DFT results

compound  symmetry  method  calculated E<sub>g</sub> [eV]
Cd<sub>6</sub>SSe<sub>5</sub>  P3m1  r2SCAN meta-GGA  1.12